Calculated properties

With HSE06+BSE, we obtain for Ag2N2C2SO (Pm) a binding energy of the lowest direct exciton of 0.848 eV, an energy of the lowest bright exciton of 2.751 eV and a refractive index at 589 nm with excitons of 2.258.
With optB88-vdW, we obtain for C24H28N2O4 (C2/c) (at 3 GPa) an electron effective mass of 1.37 electron masses.
With r2SCAN meta-GGA, we obtain for SrTlO6Br (P312) (on the lattice of SrTlO6I) (remark: doubtful: two programs disagree under PBEsol) a hole mass (harmonic mean over directions) of 5.969 m_e.
With HSE06 hybrid DFT, we obtain for a freestanding sheet of chromium(III) oxychloride a largest spin moment on one atom of 2.911 μB.